DFT results

[r²SCAN+rVV10] amorphous Al2O3 with 7.2 OH groups/nm², Si atom (bonded to 2 H, and to O of the surface) of intact adsorbed SiH2, θ = 0.90 nm⁻² (remark: one small patch, and a learned potential made the glass; the surface is metastable, as it has a lower form; at best metastable, as a reacted form is lower; a bond of the surface opens): shortest bond length Si-H = 1.51 Å, longest bond length Si-H = 1.53 Å, bond length Si-O (to the surface) = 1.86 Å, height above the adsorbate-free surface's top heavy atom = -0.3 Å
[r²SCAN+rVV10] bare C54-TiSi2(001), Si atom (bonded to 3 H, and to Si and Ti of the surface) of intact adsorbed Si2H6, coverage 0.64 per nm² (remark: the thin slab distorts; the surface is metastable, as it has a lower form; partly dissociated, with a bond stretched by over 18%; at best metastable, as a reacted form is lower): shortest bond length Si-H = 1.49 Å, longest bond length Si-H = 1.61 Å, bond length Si-Si (to the surface) = 2.42 Å, bond length Si-Ti (to the surface) = 2.59 Å, height above the adsorbate-free surface's top heavy atom = 2.2 Å
[r²SCAN+rVV10] amorphous InGaZnO4 with 6.9 OH groups/nm², Si atom (in H3OSi; bonded to 2 H and O, and to O of the surface) of the adsorbed product of the step O-SiH3* + H2O → O-SiH2(OH)* + H2 (earlier: SiH3(NiPr2) binds at O-H and loses NiPr2 as HNiPr2), θ = 0.86 nm⁻² (remark: one small patch, and a learned potential made the glass; the surface is metastable, as it has a lower form; the product may have lower forms): shortest bond length Si-H = 1.49 Å, longest bond length Si-H = 1.50 Å, bond length Si-O = 1.63 Å, bond length Si-O (to the surface) = 1.62 Å, height above the adsorbate-free surface's top heavy atom = -0.2 Å
[r²SCAN+rVV10] clean NiSi(010) slab (Miller indices referred to the Pnma cell with b shortest), Si atom (bonded to 2 H and 2 Cl, and to Si of the surface) of intact adsorbed SiH2Cl2, θ = 0.89 nm⁻² (remark: the thin slab distorts; the surface is metastable, as it has a lower form; at best metastable, as a reacted form is lower): shortest bond length Si-H = 1.48 Å, longest bond length Si-H = 1.63 Å, shortest bond length Si-Cl = 2.29 Å, longest bond length Si-Cl = 2.33 Å, bond length Si-Si (to the surface) = 2.38 Å, height above the adsorbate-free surface's top heavy atom = 2.0 Å
[r²SCAN+rVV10] CoSi2(111) (bare, Si-Co-Si termination), Si atom (in SiH3; bonded to 3 H, and to Co of the surface) of reacted Si2H6 (split into SiH3 (on Co) and SiH3 (on Co and Si)), θ = 0.91 nm⁻² (remark: other products may be lower): shortest bond length Si-H = 1.50 Å, longest bond length Si-H = 1.51 Å, bond length Si-Co (to the surface) = 2.35 Å, height above the adsorbate-free surface's top heavy atom = 1.8 Å
[r²SCAN+rVV10] dried amorphous SiO2 substrate with exposed, strained silicon sites and 1.4 × 10¹⁴ free OH groups per cm², Si atom (bonded to 3 H and N) of intact adsorbed SiH3(NiPr2), θ = 0.69 nm⁻² (remark: one small patch, and a learned potential made the glass; the surface is metastable, as it has a lower form; at best metastable, as a reacted form is lower): shortest bond length Si-H = 1.47 Å, longest bond length Si-H = 1.48 Å, bond length Si-N = 1.84 Å, height above the adsorbate-free surface's top heavy atom = 1.5 Å
[r²SCAN+rVV10] bare RuAl (110) substrate, Si atom (bonded to 3 H and N) of intact adsorbed SiH3(NEt2), θ = 1.00 nm⁻² (remark: at best metastable, as a reacted form is lower): shortest bond length Si-H = 1.48 Å, longest bond length Si-H = 1.49 Å, bond length Si-N = 1.74 Å, height above the adsorbate-free surface's top heavy atom = 4.5 Å
[r²SCAN+rVV10] clean (-111) face of ZrO2 in the monoclinic phase, Si atom (in ClH2Si; bonded to 2 H and Cl, and to O of the surface) of reacted SiH2Cl2 (split into ClH2Si (on O and Zr) and Cl (on Zr)), θ = 0.75 nm⁻² (remark: other products may be lower): shortest bond length Si-H = 1.47 Å, longest bond length Si-H = 1.48 Å, bond length Si-Cl = 2.13 Å, bond length Si-O (to the surface) = 1.62 Å, height above the adsorbate-free surface's top heavy atom = 1.6 Å
[r²SCAN+rVV10] (0001)-oriented β-Si3N4 with surface concentrations of 6.0 × 10¹⁴ NH2/cm² and 6.0 × 10¹⁴ NH/cm², Si atom (in C4H12NSi; bonded to 2 H and N, and to N of the surface) of the adsorbed product of the step N-H* + SiH2(NHtBu)2 → N-SiH2(NHtBu)* + tBuNH2, θ = 0.67 nm⁻² (remark: the product may have lower forms): shortest bond length Si-H = 1.49 Å, longest bond length Si-H = 1.50 Å, bond length Si-N = 1.73 Å, bond length Si-N (to the surface) = 1.70 Å, height above the adsorbate-free surface's top heavy atom = 1.6 Å
[r²SCAN+rVV10] bare NiAl(110), Si atom (bonded to 3 H, and to 2 Ni of the surface) of intact adsorbed SiH3, coverage 1.08 per nm²: shortest bond length Si-H = 1.49 Å, longest bond length Si-H = 1.67 Å, shortest bond length Si-Ni (to the surface) = 2.27 Å, longest bond length Si-Ni (to the surface) = 2.36 Å, height above the adsorbate-free surface's top heavy atom = 1.8 Å
[r²SCAN+rVV10] bare TiN (100) substrate, Si atom (in H9NSi3; bonded to 2 H and N, and to N of the surface) of reacted trisilylamine (rearranged), θ = 0.86 nm⁻² (remark: other products may be lower): shortest bond length Si-H = 1.48 Å, longest bond length Si-H = 1.54 Å, bond length Si-N = 1.73 Å, bond length Si-N (to the surface) = 1.73 Å, height above the adsorbate-free surface's top heavy atom = 1.8 Å
[r²SCAN+rVV10] distorted cubic TaN(100) without adsorbates, Si atom (in SiH3; bonded to 3 H, and to 2 Ta of the surface; one of 2 alike) of reacted Si2H6 (split into 2 × SiH3 (on Ta)), θ = 0.65 nm⁻² (remark: the thin slab distorts; the surface is metastable, as it has a lower form; other products may be lower): shortest bond length Si-H = 1.49 Å, longest bond length Si-H = 1.63 Å, shortest bond length Si-Ta (to the surface) = 2.60 Å, longest bond length Si-Ta (to the surface) = 2.91 Å, height above the adsorbate-free surface's top heavy atom = 1.8 Å
[r²SCAN+rVV10] Ru(0001), with a quarter layer of O in hcp hollows (2×2), Si atom (bonded to 3 H and N, and to Ru of the surface) of intact adsorbed SiH3(NiPr2), coverage 0.99 per nm² (remark: at best metastable, as a reacted form is lower): shortest bond length Si-H = 1.48 Å, longest bond length Si-H = 1.61 Å, bond length Si-N = 1.70 Å, bond length Si-Ru (to the surface) = 2.95 Å, height above the adsorbate-free surface's top heavy atom = 1.7 Å
[r²SCAN+rVV10] clean Si(100)-p(2×2) surface with asymmetric dimers, Si atom (in C6H16NSi; bonded to 2 H and N, and to Si of the surface) of reacted SiH3(NiPr2) (split into C6H16NSi (on Si) and H (on Si)), θ = 0.85 nm⁻² (remark: other products may be lower): shortest bond length Si-H = 1.48 Å, longest bond length Si-H = 1.49 Å, bond length Si-N = 1.89 Å, bond length Si-Si (to the surface) = 2.35 Å, height above the adsorbate-free surface's top heavy atom = 1.8 Å
[r²SCAN+rVV10] pristine copper (111) substrate, Si atom (bonded to 2 H, and to 3 Cu of the surface) of intact adsorbed Si3H8, θ = 1.14 nm⁻² (remark: partly dissociated, with a bond stretched by over 18%): shortest bond length Si-H = 1.49 Å, longest bond length Si-H = 1.60 Å, shortest bond length Si-Cu (to the surface) = 2.28 Å, longest bond length Si-Cu (to the surface) = 2.33 Å, height above the adsorbate-free surface's top heavy atom = 1.8 Å
[r²SCAN+rVV10] surface-hydroxylated m-HfO2(-111) (2.3 OH_t and 2.3 OH_br per nm²), Si atom (bonded to 3 H and N, and to O of the surface) of intact adsorbed SiH3(NiPr2), θ = 0.76 nm⁻²: shortest bond length Si-H = 1.47 Å, longest bond length Si-H = 1.71 Å, bond length Si-N = 1.76 Å, bond length Si-O (to the surface) = 1.72 Å, height above the adsorbate-free surface's top heavy atom = 0.5 Å